Relaxed structures from a DFT study of Ir(cod)Cp adsorbed on Ir(211) precovered with 7.7 O per nm²

They can include metastable forms and reference structures, such as a clean host or a free molecule. Learned potentials proposed many of the starting structures, and made any amorphous part.

A slab (C13H17Ir121O14), relaxed in rev-vdW-DF2 with the first 60 atoms held:
165
Lattice="13.643 0 0 -2.7286 13.3674 0 0 0 30" pbc="T T F"
Ir 6.822 0 6
Ir -0.273 1.337 6
Ir 6.276 2.674 6
Ir -0.819 4.01 6
Ir 5.73 5.347 6
Ir -1.364 6.684 6
Ir 5.184 8.02 6
Ir -1.91 9.357 6
Ir 4.639 10.694 6
Ir -2.456 12.031 6
Ir 2.183 0.446 6.788
Ir 8.732 1.782 6.788
Ir 1.637 3.119 6.788
Ir 8.186 4.456 6.788
Ir 1.091 5.792 6.788
Ir 7.64 7.129 6.788
Ir 0.546 8.466 6.788
Ir 7.094 9.803 6.788
Ir 0 11.139 6.788
Ir 6.549 12.476 6.788
Ir 11.187 0.891 7.575
Ir 4.093 2.228 7.575
Ir 10.642 3.565 7.575
Ir 3.547 4.901 7.575
Ir 10.096 6.238 7.575
Ir 3.002 7.575 7.575
Ir 9.55 8.912 7.575
Ir 2.456 10.248 7.575
Ir 9.004 11.585 7.575
Ir 1.91 12.922 7.575
Ir 0 0 8.363
Ir 6.549 1.337 8.363
Ir -0.546 2.674 8.363
Ir 6.003 4.01 8.363
Ir -1.091 5.347 8.363
Ir 5.457 6.684 8.363
Ir -1.637 8.02 8.363
Ir 4.912 9.357 8.363
Ir -2.183 10.694 8.363
Ir 4.366 12.031 8.363
Ir 9.004 0.446 9.151
Ir 1.91 1.782 9.151
Ir 8.459 3.119 9.151
Ir 1.364 4.456 9.151
Ir 7.913 5.792 9.151
Ir 0.819 7.129 9.151
Ir 7.367 8.466 9.151
Ir 0.273 9.803 9.151
Ir 6.822 11.139 9.151
Ir -0.273 12.476 9.151
Ir 4.366 0.891 9.938
Ir 10.914 2.228 9.938
Ir 3.82 3.565 9.938
Ir 10.369 4.901 9.938
Ir 3.274 6.238 9.938
Ir 9.823 7.575 9.938
Ir 2.729 8.912 9.938
Ir 9.277 10.248 9.938
Ir 2.183 11.585 9.938
Ir 8.732 12.922 9.938
Ir 13.345 1.324 10.709
Ir 6.254 2.67 10.698
Ir 12.794 4.012 10.712
Ir 5.701 5.351 10.716
Ir 12.255 6.672 10.718
Ir 5.16 8.008 10.709
Ir 11.712 9.353 10.697
Ir 4.609 10.696 10.71
Ir 11.159 12.034 10.716
Ir 4.068 13.356 10.717
Ir 2.171 0.444 11.449
Ir 1.076 5.787 11.439
Ir 7.629 7.127 11.447
Ir 6.534 12.472 11.44
Ir 8.709 1.772 11.489
Ir 1.61 3.117 11.499
Ir 8.152 4.457 11.482
Ir 0.523 8.455 11.49
Ir 7.068 9.8 11.498
Ir -0.033 11.141 11.481
Ir 11.18 0.889 12.301
Ir 4.087 2.232 12.293
Ir 10.653 3.569 12.3
Ir 3.551 4.903 12.309
Ir 10.095 6.229 12.299
Ir 2.995 7.574 12.3
Ir 9.544 8.914 12.292
Ir 2.472 10.254 12.301
Ir 9.01 11.587 12.309
Ir 1.91 12.913 12.297
Ir 6.534 1.362 13.086
Ir 13.084 2.671 13.072
Ir 6.006 3.983 13.088
Ir 11.993 8.044 13.089
Ir 4.898 9.354 13.069
Ir -2.176 10.665 13.09
Ir 12.524 5.344 13.171
Ir 5.427 6.671 13.173
Ir 4.345 12.029 13.165
Ir 10.885 13.355 13.166
Ir 8.979 0.464 13.81
Ir 1.901 1.823 13.818
Ir 8.45 3.116 13.77
Ir 1.362 4.421 13.819
Ir 7.9 5.761 13.807
Ir 0.795 7.14 13.802
Ir 7.353 8.501 13.82
Ir 0.269 9.803 13.772
Ir 6.825 11.101 13.82
Ir -0.284 12.443 13.811
Ir 2.717 8.862 14.65
Ir 4.442 0.898 14.665
Ir 10.909 2.193 14.661
Ir 3.833 3.549 14.669
Ir 10.296 4.914 14.666
Ir 3.257 6.259 14.673
Ir 9.897 7.585 14.66
Ir 9.293 10.219 14.665
Ir 2.12 11.62 14.657
Ir 8.714 12.946 14.665
O 1.144 0.255 14.87
O 0.037 5.568 14.89
O 6.602 6.928 14.876
O 5.501 12.252 14.881
O 10.958 3.632 15.949
O 2.792 10.315 15.928
O 11.428 0.945 16.044
O 4.446 2.302 16.005
O 3.852 4.959 15.983
O 10.299 6.279 16.039
O 9.925 8.986 16.015
O 9.298 11.634 15.976
O 2.128 12.968 16.047
O 3.162 7.621 16.067
H -0.951 7.664 16.358
H -1.164 10.95 16.396
H -2.457 12.832 16.996
H 1.061 10.644 17.309
C -0.814 7.692 17.436
C -0.977 11.343 17.409
H 1.393 8.045 17.654
C 0.315 11.125 17.946
C -1.902 12.454 17.865
C 0.421 7.887 18.121
H 10.745 7.327 18.19
H -1.31 13.298 18.247
C 11.791 7.51 18.417
H 9.85 11.551 18.387
Ir -1.024 9.571 18.684
H 1.24 12.892 18.737
C 10.731 11.947 18.913
C 0.892 11.908 19.103
H 1.792 11.376 19.448
C 0.157 7.872 19.529
H 10.372 12.786 19.541
C -1.258 7.644 19.713
C 11.295 10.85 19.785
H -0.673 12.996 20.179
H 0.896 7.993 20.317
H 10.54 10.225 20.28
C -0.096 12.065 20.278
C -1.058 10.889 20.399
H 11.874 7.54 20.666
H 0.473 12.154 21.215
H -0.927 10.273 21.294

A slab (C13H17Ir121O14), relaxed in rev-vdW-DF2 with the first 60 atoms held:
165
Lattice="13.643 0 0 -2.7286 13.3674 0 0 0 30" pbc="T T F"
Ir 6.822 0 6
Ir -0.273 1.337 6
Ir 6.276 2.674 6
Ir -0.819 4.01 6
Ir 5.73 5.347 6
Ir -1.364 6.684 6
Ir 5.184 8.02 6
Ir -1.91 9.357 6
Ir 4.639 10.694 6
Ir -2.456 12.031 6
Ir 2.183 0.446 6.788
Ir 8.732 1.782 6.788
Ir 1.637 3.119 6.788
Ir 8.186 4.456 6.788
Ir 1.091 5.792 6.788
Ir 7.64 7.129 6.788
Ir 0.546 8.466 6.788
Ir 7.094 9.803 6.788
Ir 0 11.139 6.788
Ir 6.549 12.476 6.788
Ir 11.187 0.891 7.575
Ir 4.093 2.228 7.575
Ir 10.642 3.565 7.575
Ir 3.547 4.901 7.575
Ir 10.096 6.238 7.575
Ir 3.002 7.575 7.575
Ir 9.55 8.912 7.575
Ir 2.456 10.248 7.575
Ir 9.004 11.585 7.575
Ir 1.91 12.922 7.575
Ir 0 0 8.363
Ir 6.549 1.337 8.363
Ir -0.546 2.674 8.363
Ir 6.003 4.01 8.363
Ir -1.091 5.347 8.363
Ir 5.457 6.684 8.363
Ir -1.637 8.02 8.363
Ir 4.912 9.357 8.363
Ir -2.183 10.694 8.363
Ir 4.366 12.031 8.363
Ir 9.004 0.446 9.151
Ir 1.91 1.782 9.151
Ir 8.459 3.119 9.151
Ir 1.364 4.456 9.151
Ir 7.913 5.792 9.151
Ir 0.819 7.129 9.151
Ir 7.367 8.466 9.151
Ir 0.273 9.803 9.151
Ir 6.822 11.139 9.151
Ir -0.273 12.476 9.151
Ir 4.366 0.891 9.938
Ir 10.914 2.228 9.938
Ir 3.82 3.565 9.938
Ir 10.369 4.901 9.938
Ir 3.274 6.238 9.938
Ir 9.823 7.575 9.938
Ir 2.729 8.912 9.938
Ir 9.277 10.248 9.938
Ir 2.183 11.585 9.938
Ir 8.732 12.922 9.938
Ir 13.345 1.324 10.71
Ir 6.254 2.67 10.698
Ir 12.793 4.012 10.71
Ir 5.701 5.351 10.716
Ir 12.254 6.673 10.717
Ir 5.16 8.007 10.708
Ir 11.712 9.354 10.699
Ir 4.61 10.696 10.71
Ir 11.159 12.034 10.715
Ir 4.068 13.356 10.716
Ir 2.171 0.444 11.447
Ir 1.076 5.787 11.439
Ir 7.629 7.127 11.447
Ir 6.534 12.472 11.44
Ir 8.708 1.772 11.489
Ir 1.61 3.116 11.497
Ir 8.151 4.457 11.482
Ir 0.521 8.459 11.498
Ir 7.07 9.8 11.496
Ir -0.033 11.137 11.488
Ir 11.178 0.891 12.301
Ir 4.087 2.232 12.293
Ir 10.652 3.569 12.3
Ir 3.551 4.903 12.307
Ir 10.094 6.231 12.299
Ir 2.995 7.575 12.296
Ir 9.544 8.915 12.292
Ir 2.473 10.254 12.307
Ir 9.01 11.587 12.309
Ir 1.909 12.912 12.296
Ir 6.534 1.362 13.087
Ir 13.084 2.672 13.071
Ir 6.006 3.983 13.089
Ir 11.993 8.043 13.087
Ir 4.903 9.355 13.064
Ir -2.177 10.668 13.088
Ir 12.522 5.342 13.162
Ir 5.427 6.67 13.172
Ir 4.346 12.031 13.157
Ir 10.881 13.357 13.17
Ir 8.978 0.465 13.81
Ir 1.897 1.817 13.817
Ir 8.45 3.116 13.771
Ir 1.365 4.417 13.816
Ir 7.899 5.762 13.807
Ir 0.798 7.142 13.806
Ir 7.352 8.501 13.818
Ir 0.27 9.802 13.796
Ir 6.825 11.102 13.819
Ir -0.282 12.452 13.805
Ir 2.74 8.846 14.636
Ir 2.119 11.638 14.65
Ir 4.438 0.892 14.668
Ir 10.908 2.196 14.66
Ir 3.83 3.551 14.669
Ir 10.294 4.922 14.664
Ir 3.255 6.255 14.674
Ir 9.9 7.583 14.663
Ir 9.284 10.225 14.662
Ir 8.712 12.952 14.667
O 1.139 0.249 14.875
O 0.038 5.562 14.882
O 6.602 6.929 14.876
O 5.499 12.251 14.877
O 10.974 3.643 15.945
O 2.903 10.343 15.855
O 11.414 0.949 16.047
O 4.455 2.305 15.997
O 3.824 4.953 15.996
O 10.299 6.283 16.048
O 9.937 8.992 16.002
O 9.296 11.642 15.974
O 3.158 7.614 16.075
H -0.659 9.263 16.133
O 2.099 12.961 16.064
H -1.787 11.335 16.294
H -0.94 6.017 16.785
C -0.462 9.838 17.068
H 1.473 8.904 17.239
C -1.271 11.11 17.238
H -0.595 11.96 17.426
C 0.775 9.592 17.72
C -0.788 6.26 17.833
H 10.373 10.611 17.893
H 1.443 6.442 17.974
H 1.871 11.386 18.171
C 11.306 10.969 18.346
C 0.471 6.472 18.465
H 10.757 6.303 18.626
Ir -0.756 8.384 18.658
C 1.411 10.539 18.712
C 11.821 6.408 18.82
H 11.079 11.96 18.784
H 2.238 10.001 19.201
C -1.94 9.998 19.432
H -0.058 11.977 19.454
C 0.233 6.787 19.844
C 0.414 11.037 19.776
H 10.863 9.577 19.998
C -1.197 6.753 20.061
C -0.67 10.011 20.082
H 0.991 6.991 20.594
H 0.959 11.268 20.703
H 11.942 6.915 21.011
H -0.628 9.572 21.085

A slab (C13H17Ir121O14), relaxed in rev-vdW-DF2 with the first 60 atoms held:
165
Lattice="13.643 0 0 -2.7286 13.3674 0 0 0 30" pbc="T T F"
Ir 6.822 0 6
Ir -0.273 1.337 6
Ir 6.276 2.674 6
Ir -0.819 4.01 6
Ir 5.73 5.347 6
Ir -1.364 6.684 6
Ir 5.184 8.02 6
Ir -1.91 9.357 6
Ir 4.639 10.694 6
Ir -2.456 12.031 6
Ir 2.183 0.446 6.788
Ir 8.732 1.782 6.788
Ir 1.637 3.119 6.788
Ir 8.186 4.456 6.788
Ir 1.091 5.792 6.788
Ir 7.64 7.129 6.788
Ir 0.546 8.466 6.788
Ir 7.094 9.803 6.788
Ir 0 11.139 6.788
Ir 6.549 12.476 6.788
Ir 11.187 0.891 7.575
Ir 4.093 2.228 7.575
Ir 10.642 3.565 7.575
Ir 3.547 4.901 7.575
Ir 10.096 6.238 7.575
Ir 3.002 7.575 7.575
Ir 9.55 8.912 7.575
Ir 2.456 10.248 7.575
Ir 9.004 11.585 7.575
Ir 1.91 12.922 7.575
Ir 0 0 8.363
Ir 6.549 1.337 8.363
Ir -0.546 2.674 8.363
Ir 6.003 4.01 8.363
Ir -1.091 5.347 8.363
Ir 5.457 6.684 8.363
Ir -1.637 8.02 8.363
Ir 4.912 9.357 8.363
Ir -2.183 10.694 8.363
Ir 4.366 12.031 8.363
Ir 9.004 0.446 9.151
Ir 1.91 1.782 9.151
Ir 8.459 3.119 9.151
Ir 1.364 4.456 9.151
Ir 7.913 5.792 9.151
Ir 0.819 7.129 9.151
Ir 7.367 8.466 9.151
Ir 0.273 9.803 9.151
Ir 6.822 11.139 9.151
Ir -0.273 12.476 9.151
Ir 4.366 0.891 9.938
Ir 10.914 2.228 9.938
Ir 3.82 3.565 9.938
Ir 10.369 4.901 9.938
Ir 3.274 6.238 9.938
Ir 9.823 7.575 9.938
Ir 2.729 8.912 9.938
Ir 9.277 10.248 9.938
Ir 2.183 11.585 9.938
Ir 8.732 12.922 9.938
Ir 13.347 1.325 10.707
Ir 6.259 2.671 10.698
Ir 12.798 4.012 10.709
Ir 5.703 5.349 10.717
Ir 12.256 6.672 10.713
Ir 5.161 8.007 10.711
Ir 11.711 9.354 10.697
Ir 4.608 10.696 10.712
Ir 11.158 12.035 10.715
Ir 4.07 13.356 10.717
Ir 2.171 0.443 11.448
Ir 1.075 5.788 11.441
Ir 7.631 7.124 11.444
Ir 6.534 12.475 11.438
Ir 8.704 1.782 11.516
Ir 1.61 3.116 11.498
Ir 8.153 4.446 11.508
Ir 0.523 8.455 11.49
Ir 7.067 9.801 11.499
Ir -0.035 11.14 11.481
Ir 11.18 0.894 12.296
Ir 4.087 2.23 12.292
Ir 10.64 3.567 12.309
Ir 3.549 4.903 12.305
Ir 10.097 6.226 12.292
Ir 2.994 7.573 12.3
Ir 9.543 8.916 12.291
Ir 2.467 10.253 12.3
Ir 9.007 11.586 12.306
Ir 1.906 12.912 12.297
Ir 6.528 1.352 13.066
Ir 13.084 2.672 13.066
Ir 5.998 3.988 13.072
Ir 11.991 8.045 13.084
Ir 4.899 9.355 13.071
Ir 11.462 10.665 13.085
Ir 12.527 5.345 13.158
Ir 5.426 6.677 13.175
Ir 4.34 12.025 13.173
Ir 10.888 13.354 13.168
Ir 8.998 0.435 13.797
Ir 1.898 1.82 13.821
Ir 1.364 4.418 13.821
Ir 7.912 5.799 13.79
Ir 0.793 7.145 13.807
Ir 7.355 8.497 13.815
Ir 0.262 9.8 13.77
Ir 6.818 11.108 13.818
Ir -0.286 12.438 13.81
Ir 8.436 3.112 13.887
Ir 10.948 2.178 14.642
Ir 10.324 4.948 14.649
Ir 4.433 0.881 14.652
Ir 3.819 3.561 14.658
Ir 3.265 6.259 14.671
Ir 9.896 7.58 14.666
Ir 2.717 8.875 14.661
Ir 9.287 10.236 14.666
Ir 2.117 11.597 14.665
Ir 8.723 12.938 14.675
O 1.148 0.245 14.874
O 0.038 5.565 14.876
O 6.587 6.932 14.887
O 5.489 12.251 14.897
H 6.661 2.574 15.7
O 11.069 3.659 15.888
O 2.776 10.314 15.949
O 4.481 2.309 15.981
C 7.661 2.938 16
O 3.879 4.961 15.987
O 3.231 7.628 16.043
O 9.919 8.99 15.994
O 9.309 11.639 15.989
O 2.165 12.972 16.034
O 11.398 0.939 16.059
O 10.298 6.286 16.055
H 7.117 5.109 16.494
H 8.566 0.956 16.701
C 7.671 4.212 16.769
C 8.432 2.022 16.88
C 8.644 4.128 17.797
C 9.115 2.777 17.863
H 4.057 0.777 18.044
H 4.627 4.228 18.06
H 6.325 0.149 18.331
Ir 6.874 2.788 18.266
H 8.972 4.948 18.431
H 9.861 2.395 18.556
H 3.021 2.703 18.802
C 4.97 3.581 18.876
C 5.96 0.977 18.951
C 4.452 1.091 19.019
C 3.97 2.524 19.327
H 6.318 5.141 19.491
C 5.988 4.119 19.712
H 4.055 0.374 19.762
H 7.818 0.989 20.046
C 6.833 1.461 19.97
H 3.759 2.65 20.4
C 6.284 3.656 21.119
C 6.325 2.12 21.243
H 7.261 4.073 21.412
H 5.327 1.726 21.483
H 5.543 4.083 21.821
H 6.978 1.84 22.082

A slab (C13H17Ir121O14, net moment 0.6 μB), relaxed in rev-vdW-DF2 with the first 60 atoms held:
165
Lattice="13.643 0 0 -2.7286 13.3674 0 0 0 30" pbc="T T F"
Ir 6.822 0 6
Ir -0.273 1.337 6
Ir 6.276 2.674 6
Ir -0.819 4.01 6
Ir 5.73 5.347 6
Ir -1.364 6.684 6
Ir 5.184 8.02 6
Ir -1.91 9.357 6
Ir 4.639 10.694 6
Ir -2.456 12.031 6
Ir 2.183 0.446 6.788
Ir 8.732 1.782 6.788
Ir 1.637 3.119 6.788
Ir 8.186 4.456 6.788
Ir 1.091 5.792 6.788
Ir 7.64 7.129 6.788
Ir 0.546 8.466 6.788
Ir 7.094 9.803 6.788
Ir 0 11.139 6.788
Ir 6.549 12.476 6.788
Ir 11.187 0.891 7.575
Ir 4.093 2.228 7.575
Ir 10.642 3.565 7.575
Ir 3.547 4.901 7.575
Ir 10.096 6.238 7.575
Ir 3.002 7.575 7.575
Ir 9.55 8.912 7.575
Ir 2.456 10.248 7.575
Ir 9.004 11.585 7.575
Ir 1.91 12.922 7.575
Ir 0 0 8.363
Ir 6.549 1.337 8.363
Ir -0.546 2.674 8.363
Ir 6.003 4.01 8.363
Ir -1.091 5.347 8.363
Ir 5.457 6.684 8.363
Ir -1.637 8.02 8.363
Ir 4.912 9.357 8.363
Ir -2.183 10.694 8.363
Ir 4.366 12.031 8.363
Ir 9.004 0.446 9.151
Ir 1.91 1.782 9.151
Ir 8.459 3.119 9.151
Ir 1.364 4.456 9.151
Ir 7.913 5.792 9.151
Ir 0.819 7.129 9.151
Ir 7.367 8.466 9.151
Ir 0.273 9.803 9.151
Ir 6.822 11.139 9.151
Ir -0.273 12.476 9.151
Ir 4.366 0.891 9.938
Ir 10.914 2.228 9.938
Ir 3.82 3.565 9.938
Ir 10.369 4.901 9.938
Ir 3.274 6.238 9.938
Ir 9.823 7.575 9.938
Ir 2.729 8.912 9.938
Ir 9.277 10.248 9.938
Ir 2.183 11.585 9.938
Ir 8.732 12.922 9.938
Ir 13.345 1.324 10.709
Ir 6.254 2.67 10.697
Ir 12.794 4.012 10.712
Ir 5.701 5.351 10.716
Ir 12.254 6.672 10.718
Ir 5.16 8.008 10.71
Ir 11.711 9.353 10.697
Ir 4.609 10.696 10.71
Ir 11.159 12.034 10.716
Ir 4.069 13.356 10.717
Ir 2.171 0.444 11.448
Ir 1.076 5.787 11.438
Ir 7.629 7.127 11.447
Ir 6.534 12.472 11.44
Ir 8.709 1.772 11.489
Ir 1.61 3.118 11.499
Ir 8.152 4.457 11.482
Ir 0.523 8.455 11.489
Ir 7.067 9.8 11.498
Ir -0.034 11.141 11.48
Ir 11.18 0.889 12.301
Ir 4.087 2.232 12.292
Ir 10.654 3.569 12.301
Ir 3.551 4.904 12.309
Ir 10.095 6.229 12.299
Ir 2.995 7.574 12.301
Ir 9.543 8.915 12.292
Ir 2.47 10.255 12.299
Ir 9.009 11.587 12.309
Ir 1.911 12.914 12.296
Ir 6.535 1.362 13.085
Ir 13.084 2.671 13.071
Ir 6.006 3.983 13.087
Ir 11.991 8.044 13.088
Ir 4.897 9.355 13.071
Ir -2.176 10.665 13.091
Ir 12.526 5.345 13.172
Ir 5.427 6.672 13.173
Ir 4.344 12.029 13.166
Ir 10.886 13.355 13.167
Ir 8.979 0.464 13.81
Ir 1.903 1.824 13.818
Ir 8.45 3.116 13.77
Ir 1.362 4.422 13.819
Ir 7.899 5.76 13.807
Ir 0.794 7.141 13.803
Ir 7.353 8.502 13.82
Ir 0.267 9.803 13.77
Ir 6.824 11.102 13.82
Ir -0.283 12.442 13.811
Ir 4.444 0.905 14.663
Ir 10.909 2.192 14.661
Ir 3.833 3.546 14.668
Ir 10.298 4.917 14.666
Ir 3.257 6.262 14.673
Ir 9.896 7.583 14.659
Ir 2.713 8.87 14.653
Ir 9.29 10.223 14.665
Ir 2.122 11.611 14.658
Ir 8.716 12.944 14.666
O 1.147 0.257 14.87
O 0.037 5.57 14.892
O 6.602 6.929 14.875
O 5.5 12.253 14.882
O 10.958 3.631 15.948
O 11.429 0.944 16.045
O 4.439 2.301 16.011
O 3.856 4.96 15.979
O 10.305 6.282 16.041
O 9.917 8.987 16.014
O 2.755 10.308 15.951
O 9.301 11.634 15.981
O 2.153 12.974 16.035
O 3.161 7.623 16.065
H -0.993 7.921 16.317
H -1.381 11.2 16.393
H -2.639 13.085 17.062
H 0.884 10.89 17.197
C -0.86 7.945 17.397
C -1.146 11.59 17.395
H 1.338 8.35 17.624
C 0.17 11.371 17.87
C -2.05 12.695 17.903
H 10.709 7.517 18.147
C 0.37 8.16 18.086
H 1.287 0.167 18.271
C 11.75 7.723 18.375
H 9.733 11.772 18.491
H 1.127 13.134 18.631
Ir -1.125 9.806 18.657
C 0.8 12.146 19.004
C 10.63 12.173 18.985
H 1.717 11.614 19.3
C 0.105 8.126 19.492
H 10.29 13.002 19.635
C -1.303 7.862 19.673
C 11.239 11.072 19.823
C -0.132 12.29 20.226
H -0.713 13.222 20.165
H 0.84 8.262 20.28
H 10.51 10.442 20.348
C -1.088 11.112 20.379
H 11.831 7.734 20.625
H 0.48 12.369 21.136
H -0.918 10.49 21.264

A slab (C13H17Ir121O14), relaxed in rev-vdW-DF2 with the first 60 atoms held:
165
Lattice="13.643 0 0 -2.7286 13.3674 0 0 0 30" pbc="T T F"
Ir 6.822 0 6
Ir -0.273 1.337 6
Ir 6.276 2.674 6
Ir -0.819 4.01 6
Ir 5.73 5.347 6
Ir -1.364 6.684 6
Ir 5.184 8.02 6
Ir -1.91 9.357 6
Ir 4.639 10.694 6
Ir -2.456 12.031 6
Ir 2.183 0.446 6.788
Ir 8.732 1.782 6.788
Ir 1.637 3.119 6.788
Ir 8.186 4.456 6.788
Ir 1.091 5.792 6.788
Ir 7.64 7.129 6.788
Ir 0.546 8.466 6.788
Ir 7.094 9.803 6.788
Ir 0 11.139 6.788
Ir 6.549 12.476 6.788
Ir 11.187 0.891 7.575
Ir 4.093 2.228 7.575
Ir 10.642 3.565 7.575
Ir 3.547 4.901 7.575
Ir 10.096 6.238 7.575
Ir 3.002 7.575 7.575
Ir 9.55 8.912 7.575
Ir 2.456 10.248 7.575
Ir 9.004 11.585 7.575
Ir 1.91 12.922 7.575
Ir 0 0 8.363
Ir 6.549 1.337 8.363
Ir -0.546 2.674 8.363
Ir 6.003 4.01 8.363
Ir -1.091 5.347 8.363
Ir 5.457 6.684 8.363
Ir -1.637 8.02 8.363
Ir 4.912 9.357 8.363
Ir -2.183 10.694 8.363
Ir 4.366 12.031 8.363
Ir 9.004 0.446 9.151
Ir 1.91 1.782 9.151
Ir 8.459 3.119 9.151
Ir 1.364 4.456 9.151
Ir 7.913 5.792 9.151
Ir 0.819 7.129 9.151
Ir 7.367 8.466 9.151
Ir 0.273 9.803 9.151
Ir 6.822 11.139 9.151
Ir -0.273 12.476 9.151
Ir 4.366 0.891 9.938
Ir 10.914 2.228 9.938
Ir 3.82 3.565 9.938
Ir 10.369 4.901 9.938
Ir 3.274 6.238 9.938
Ir 9.823 7.575 9.938
Ir 2.729 8.912 9.938
Ir 9.277 10.248 9.938
Ir 2.183 11.585 9.938
Ir 8.732 12.922 9.938
Ir 6.263 2.678 10.71
Ir 12.804 4.002 10.699
Ir 5.73 5.354 10.708
Ir 12.261 6.664 10.72
Ir 5.179 8.028 10.742
Ir 11.714 9.347 10.696
Ir 4.622 10.691 10.716
Ir -2.457 12.045 10.706
Ir 4.075 13.348 10.727
Ir 13.355 1.333 10.756
Ir 2.2 0.448 11.465
Ir 8.695 1.756 11.502
Ir 1.627 3.121 11.492
Ir 8.175 4.443 11.474
Ir 1.056 5.782 11.52
Ir 7.639 7.133 11.476
Ir 0.538 8.452 11.509
Ir 7.086 9.834 11.48
Ir -0.022 11.118 11.489
Ir 6.528 12.483 11.488
Ir 3.022 7.607 12.243
Ir 11.191 0.901 12.264
Ir 4.092 2.222 12.269
Ir 10.605 3.553 12.257
Ir 3.575 4.881 12.258
Ir 10.087 6.246 12.307
Ir 9.546 8.909 12.304
Ir 2.442 10.249 12.265
Ir 9.024 11.588 12.305
Ir 1.901 12.908 12.287
Ir -1.63 8.008 13.045
Ir 11.442 10.667 13.034
Ir 6.517 1.324 13.07
Ir 13.008 2.617 13.14
Ir 6.006 4.038 13.1
Ir 12.458 5.397 13.123
Ir 5.453 6.678 13.137
Ir 13.607 0.006 13.163
Ir 4.888 9.261 13.175
Ir 4.279 12.053 13.168
Ir 8.351 3.123 13.83
Ir 7.909 5.785 13.83
Ir 7.369 8.445 13.846
Ir -0.339 12.475 13.845
Ir 8.868 0.453 13.92
Ir 1.897 1.723 13.871
Ir 0.754 7.12 13.883
Ir 0.163 9.819 13.879
Ir 6.932 11.128 13.884
Ir 1.494 4.428 13.958
O -0.423 4.093 14.49
Ir 3.307 6.261 14.483
O 5.081 10.737 14.529
Ir 3.942 3.599 14.578
Ir 10.252 4.91 14.606
Ir 9.863 7.549 14.603
Ir 2.712 8.809 14.595
Ir 9.329 10.236 14.585
Ir 8.728 12.87 14.597
Ir 4.553 0.904 14.686
Ir 10.851 2.259 14.675
Ir 2.133 11.657 14.661
O 1.022 0.193 14.92
O 8.842 1.923 15.362
O 2.006 3.079 15.379
O 1.458 5.906 15.382
O 0.737 8.516 15.353
O 0.116 11.208 15.357
O 6.828 12.506 15.388
O 11.773 0.91 15.811
O 2.988 10.262 15.78
O 4.726 2.451 15.879
H 5.051 8.049 15.87
O 10.87 3.824 15.978
H -1.404 8.378 15.976
C 11.189 8.633 16.116
O 2.323 13.042 16.052
C 10.707 10.031 16.196
H 5.605 4.724 16.279
Ir 7.645 7.436 16.258
H 11.398 10.876 16.265
C 5.549 7.671 16.766
C 10.259 7.789 16.797
C 9.37 9.989 16.756
H 7.926 4.762 16.865
H 3.954 6.246 16.856
H 6.306 9.649 17.11
C 5.804 5.202 17.25
C 7.27 5.525 17.3
H 10.553 6.846 17.257
C 9.118 8.601 17.27
H 8.911 10.844 17.257
C 4.911 6.442 17.385
C 6.299 8.623 17.5
H 5.566 4.437 18.013
C 7.843 6.405 18.241
H 8.915 8.578 18.344
H 8.911 6.265 18.428
H 4.629 6.642 18.43
C 6.541 8.485 18.984
H 7.242 9.266 19.313
C 7.079 7.087 19.368
H 5.596 8.699 19.516
H 6.256 6.432 19.69
H 7.746 7.18 20.238
